Calculated properties

## wurtzite Ga0.67Sc0.33N(0001) sandwiched between short-circuited W-terminated WN(0001) electrodes, 8 cation planes thick, ordered alloy with zigzag chains of the rarer cation, NiAs-type WN strained to fit the film, single domain, at the interface that the polarization points away from
r2SCAN+rVV10 results
remark: not checked against measurements; an interface reacted
areal density of contacts from the film's Sc to the electrode's W: 10.6 per nm²
shortest length of contacts from the film's Sc to the electrode's W: 3.00 Å
mean length of contacts from the film's Sc to the electrode's W: 3.05 Å